Crystal, Symmetry, System, Theory, Remark, Result
"free-standing TiO2 in the rutile structure (P42/mnm, (110) slab, thickness = 6 cation layers)", -, "2×1 cell, bare, doped with 1 Al for Ti and 1 F for O per 38 Å² cell, dopants in the middle layers", r2SCAN+rVV10, not checked against measurements, site-averaged aluminum effective coordination number 5.9; mean Al bond distance 1.897 Å; average Bader charge of Al 2.53 e; mean cation-only coordination number of F 3; mean F bond distance 2.100 Å; average Bader charge of F -0.84 e
amorphous In-Zn oxide (In:Zn = 1:2), -, "O atom (bonded to 4 Zn; 2.78 Å from the defect) at an O vacancy (charge +2; the missing O was bonded to 2 In and 2 Zn; nearest metals Zn at 2.2 Å, Zn at 2.7 Å, In at 2.8 Å, In at 3.0 Å and Zn at 3.1 Å)", HSE06 on r2SCAN geometries, such values missed their lab check; a learned potential made the glass, ¹⁷O C_Q 3.52 MHz
the transition state in the aqueous cleavage of the Ti-O bond of TiF3-OSi(OH)3 (a cluster model of a silicate of Ti) by acid hydrolysis with H3O⁺, -, "3 further explicit waters, etchant at 1 mol/L, hydrolysis; at this point: Ti-O breaks", ωB97M-V/SMD//B3LYP-D4, -, WBI of the Ti–O bond to the leaving group 0.05; charge of the central Ti in Knizia's intrinsic atomic orbital scheme 1.68 e; charge of the departing O atom in the intrinsic atomic orbital basis -0.89 e
antipolar orthorhombic (Pbca) ZrO2 with Y on 12.5% of the cation sites and compensating vacancies on 3.12% of the O sites, -, "clamped to the polar phase's (111) plane at +2% biaxial strain, in its own lowest orientation, one quasi-random Zr28Y4O62 cell", GGA-PBEsol, not checked against measurements; the polar phase is strongly distorted; a more distorted form of the stress-free polar phase is lower, total energy relative to the ferroelectric orthorhombic (Pca2_1) film -22.5 meV per formula unit
adsorbed gold cluster of 4 atoms on single-layer MoSe2, -, unreacted with the surface, r2SCAN+rVV10, this method missed its lab check; the flat form isn't level, energy of the heaped or upright form relative to the flat-lying form -0.94 eV
corundum (Al2O3), -, "Zr(Al)-Zr(Al), charge +1, spin 1/2, about D3 symmetry, nucleus: Al with 6 O at 1.83 to 2.01 Å, 3.51 Å from the atom with the most spin, mean of 6 alike", DD-PBE0 on HSE06 geometries, -, aluminum-27 nuclear quadrupole coupling eQV_zz/h -3.78 MHz; spin density integrated over the atom's Voronoi cell 0.001 electrons
Cu2Al3, P-3m1, "free-standing 1.22 nm diameter [0001] nanowire, 40 atoms per repeat, as Al24Cu16", PBEsol on rescaled r2SCAN geometries, not checked against measurements, formation energy per atom relative to the parent bulk crystal at 0 K 0.398 eV atom⁻¹; surface excess energy based on nominal area at 0 K 1.34 J/m2
F-terminated amorphous HfO2 (6.7 F nm⁻²), -, "Si atom (bonded to 3 C and Cl) of intact adsorbed SiMe3Cl, coverage 0.84 per nm²", HSE06 ΔSCF on r2SCAN+rVV10 geometries, "its lab check passed, but had no case like this; one small patch, and a learned potential made the glass; the surface is metastable, as it has a lower form", "Si 2p3/2 BE (vs. E_vac of the adsorbate-free surface, one-point calibration to experiment) 107.29 eV"
amorphous InGaZnO_x (In/Ga/Zn molar ratio 5/1/3), -, "O atom (bonded to 2 In and 2 Zn; 3.80 Å from the defect) at an O vacancy (charge +2; the missing O was bonded to 3 In and 1 Zn; nearest metals Zn at 2.2 Å, In at 2.4 Å, In at 2.5 Å, In at 2.6 Å and In at 3.0 Å)", HSE06 on r2SCAN geometries, "such values missed their lab check; a learned potential made the glass; the sign means little, as η is near 1", ¹⁷O C_Q -2.70 MHz
4H-SiC, -, "Mg(Si)-Ti(Si), on the quasi-cubic site of Si and the quasi-cubic site of Si, net spin 2 μB at charge 0 and 1 μB at charge -1", DD-r2SCAN, "the spin is unsure; from an extrapolated curve; such barriers missed their lab check, and real ones can be far lower", "classical thermal barrier for hole capture from the 1D configuration-coordinate model, starting charge state -1 0.24 eV"
bare monoclinic WO3(001), -, "ordered monolayer of the phosphonic acid C11H26NO3P (R-PO(OH)2 → RPO3H* + H*, R = 11-aminoundecyl, H* on a surface anion), 1.84 molecules per nm², 1 per cell", rev-vdW-DF2, "this kind of calculation missed its lab check; such tilts were far too large; protons moved, so the layer isn't quite the equation's product", tail-group tilt (from surface normal) 70 degrees
α-cristobalite SiO2(101) with 4.9 single silanols per nm², -, "band of the antisymmetric N-C stretch of CH3 bonded to N (mixed with the rock of CH3 bonded to N; the lower in wavenumber of 2 such; one mode per cell) at the reacting site after the step O-SiMe3* + ZrCp(NMe2)3 → O-Zr(C5H5)(NMe2)2* + SiMe3(NMe2) (earlier: SiMe3(NMe2) binds at O-H and loses NMe2 as HNMe2), 1.6 nm² cell", rev-vdW-DF2, not checked against measurements; the product may have lower forms, I_IR per cell (E ⊥ surface) 0.0 km/mol